tetragonal CuCa3N2O in P4/mmm (+1% uniaxial strain along [001]) was studied in r2SCAN, where its electronic DOS in a window of about ±0.2 eV centered on the Fermi energy equals 0.541 states/eV per atom, its strain energy equals 0.989 meV per atom and its uniaxial tensile stress (negative in compression) equals 2.109 GPa.

Within WC, cubic Ir2MnGe in Fm-3m is found to have an electronic DOS in a window of about ±0.2 eV centered on the Fermi energy of 0.609 states/eV per atom, a ⟨v_F⟩ of 3.246 10⁵ m/s, a spin polarization ratio near the Fermi energy of 10.44 % and a largest local spin magnetic moment μ_spin of 3.512 μ_B.

Within HSE06, tetragonal RhIrFe4Si2 in P-4m2 is found to have an electronic DOS in a window of about ±0.2 eV centered on the Fermi energy of 0.296 states/eV per atom, a spin polarization ratio near the Fermi energy of 2.81 % and a largest local spin magnetic moment μ_spin of 3.214 μ_B.

Within PBEsol, monoclinic Ga2Au2Pd3 in C2/m is found to have an electronic DOS in a window of about ±0.2 eV centered on the Fermi energy of 0.347 states/eV per atom.

tetragonal Hg2Au4Ca in I4/mmm was studied in WC, where its electronic DOS in a window of about ±0.2 eV centered on the Fermi energy equals 0.269 states/eV per atom.

orthorhombic Sn3NiFe2 in Cmmm was studied in PBEsol, where its electronic DOS in a window of about ±0.2 eV centered on the Fermi energy equals 0.646 states/eV per atom, its spin polarization ratio near the Fermi energy equals -8.92 %, its isotropic shear modulus μ (Hill approximation) equals 62.94 GPa, its Hill Young's modulus E_H equals 162.2 GPa, its largest local spin magnetic moment μ_spin equals 1.540 μ_B and its Poisson's ratio ν_H in the Hill approximation equals 0.289.

Within r2SCAN-L, Hf2SnS4Te2 in P3m1 is found to have an electronic DOS in a window of about ±0.2 eV centered on the Fermi energy of 0.194 states/eV per atom.

Within LDA, trigonal SnZrSe2Te2 in P-3m1 (+3% biaxial strain in the (0001) plane, other dimensions held) is found to have an electronic DOS in a window of about ±0.2 eV centered on the Fermi energy of 0.292 states/eV per atom.

Within PBEsol, trigonal Ni2Mo3Nb4 in P-3m1 (on the lattice of Nb4Mo3Ru2) is found to have an electronic DOS in a window of about ±0.2 eV centered on the Fermi energy of 1.182 states/eV per atom.

Within HSE06, rhombohedral PtSr2Ge in R3m is found to have an electronic DOS in a window of about ±0.2 eV centered on the Fermi energy of 0.567 states/eV per atom, an isotropic shear modulus μ (Hill approximation) of 10.31 GPa, a Hill Young's modulus E_H of 26.82 GPa, a C11 of 74.84 GPa, a C12 of 25.19 GPa and a C13 of 5.00 GPa.

Within HISS, trigonal Ga3Au4Sb3 in P3m1 is found to have an electronic DOS in a window of about ±0.2 eV centered on the Fermi energy of 0.287 states/eV per atom.

hexagonal PbZnGe4N2 in P-6m2 was studied in r2SCAN-L, where its electronic DOS in a window of about ±0.2 eV centered on the Fermi energy equals 0.379 states/eV per atom.

Within HSE06, hexagonal ScSb in P63/mmc (started as NiAs type) is found to have an electronic DOS in a window of about ±0.2 eV centered on the Fermi energy of 0.145 states/eV per atom, an isotropic shear modulus μ (Hill approximation) of 43.77 GPa, a Hill Young's modulus E_H of 109.0 GPa, an energy difference ΔE vs. the rock salt (B1) structure of -2.87 meV per atom, a Poisson's ratio ν_H in the Hill approximation of 0.245 and an aggregate compressional wave velocity V_P of 4.917 km s⁻¹.

tetragonal ZnMnZr2 in P4/mmm (at 7.5 GPa) was studied in r2SCAN, where its electronic DOS in a window of about ±0.2 eV centered on the Fermi energy equals 0.700 states/eV per atom and its ⟨v_F⟩ equals 3.596 10⁵ m/s.

Within PBEsol, trigonal Al2CrNb3Si2 in P3m1 is found to have an electronic DOS in a window of about ±0.2 eV centered on the Fermi energy of 0.639 states/eV per atom, an isotropic shear modulus μ (Hill approximation) of 56.61 GPa, a Hill Young's modulus E_H of 149.5 GPa, a C11 of 171.8 GPa, a C12 of 101.8 GPa and a C13 of 132.1 GPa.

Within SOGGA, cubic GaZnTi6 in Pm-3 (+1.5% biaxial strain in the (001) plane) is found to have an electronic DOS in a window of about ±0.2 eV centered on the Fermi energy of 0.842 states/eV per atom, a strain energy of 4.961 meV per atom and an average in-plane normal stress (+ tensile, − compressive) of 3.953 GPa.

Within PBEsol, PtAg3Cu4 in Pmm2 (-0.75% biaxial strain in the (010) plane) is found to have an electronic DOS in a window of about ±0.2 eV centered on the Fermi energy of 0.249 states/eV per atom, a strain energy of 0.916 meV per atom and an average in-plane normal stress (+ tensile, − compressive) of -1.327 GPa.

Within r2SCAN+rVV10, Ga2STe2 in R-3m is found to have an electronic DOS in a window of about ±0.2 eV centered on the Fermi energy of 0.349 states/eV per atom.

Within optPBE-vdW, Cu2ZnSiO2Se2 in Fmm2 (at 8 GPa) is found to have an electronic DOS in a window of about ±0.2 eV centered on the Fermi energy of 0.169 states/eV per atom.

Within LDA, tetragonal AlW6Mo in P4/mmm is found to have an electronic DOS in a window of about ±0.2 eV centered on the Fermi energy of 0.610 states/eV per atom.

tetragonal Au4RuSc5 in P4/mmm was studied in AM05, where its electronic DOS in a window of about ±0.2 eV centered on the Fermi energy equals 0.711 states/eV per atom.

Co2CrGe Heusler alloy (-4.5% biaxial strain in the (110) plane, other dimensions held) was studied in MS2, where its electronic DOS in a window of about ±0.2 eV centered on the Fermi energy equals 0.360 states/eV per atom, its ⟨v_F⟩ equals 3.479 10⁵ m/s, its spin polarization ratio near the Fermi energy equals 99.99 %, its largest local spin magnetic moment μ_spin equals 1.975 μ_B, its strain energy equals 93.97 meV per atom and its average in-plane normal stress (+ tensile, − compressive) equals -32.40 GPa.

cubic InRu2Ta in Fm-3m (+6.75% shear strain between [110] and [001]) was studied in OFR2 (remark: doubtful: the average over energy may be far from the value at the Fermi level itself, and can even change the other way), where its electronic DOS in a window of about ±0.2 eV centered on the Fermi energy equals 0.119 states/eV per atom.

hexagonal CuPtSr2 in P63/mmc (-1.5% biaxial strain in the (0001) plane) was studied in r2SCAN, where its electronic DOS in a window of about ±0.2 eV centered on the Fermi energy equals 0.676 states/eV per atom, its strain energy equals 4.771 meV per atom and its average in-plane normal stress (+ tensile, − compressive) equals -1.594 GPa.